{"formula": "Ca₄Ir₇Sb₆ (calcium iridium antimonide)", "sg": "Im3̄m", "xc": "r²SCAN", "plasma energy [eV]": 2.0, "root mean square Fermi speed [×10⁶ m/s]": 0.26, "states of both spins at Fermi level [per eV per atom]": 0.46, "electron phonon coupling lambda": 0.39, "transport electron phonon coupling": 0.38, "phonon energy below which half of the transport coupling lies [meV]": 12}
{"formula": "HfRh₄Zn₂Al intermetallic", "sg": "P4/mmm", "xc": "r²SCAN", "plasma energy (a) [eV]": 4.0, "plasma energy (c) [eV]": 4.1}